Computed values

DFT (LDA) run on L12 AgCu3 in Pm-3m, no. 221 finished: bulk elastic modulus = 173 GPa
hybrid DFT (HSE06) run on triclinic Tl2SiSe3 in P-1, no. 2, ε_biax = -0.8% in the (001) plane finished: computed band gap E_g = 2.32 eV [experimental value: unstrained Tl2SiSe3 (phase not stated): band gap = 2.1 eV]